First-principles data

r2SCAN+rVV10 run on tetragonal Cs2HgF4(110) slab (#139) finished: surface energy = 0.4 J/m²
r²SCAN run on Cu7PdP8N16 (I-4), (103) surface finished: surface energy = 1.4 J/m²
r2SCAN+rVV10 run on monoclinic gallium telluride finished: net moment = 0.0 μB per atom
r2SCAN+U run on orthorhombic Y2VSbO7 (#74) (remark: the magnetic order is undecided) finished: net moment = 0.2 μB per atom
r2SCAN+rVV10 run on Sr4CaO5 (I4/m) finished: net moment = 0.0 μB per atom
r²SCAN run on orthorhombic Tb3GeSe2 (#71) finished: volume = 25 Å³ per atom
r2SCAN+rVV10 run on tetragonal YbSn (#123) finished: shear modulus = 32 GPa, Young's modulus = 80 GPa
the study of doping limits (r2SCAN, against HSE06's band edges) run on orthorhombic Nd2PtO4 (#64) finished: n-type doping limit below the conduction-band bottom = 0.71 eV, p-type doping limit above the valence-band top = 0.17 eV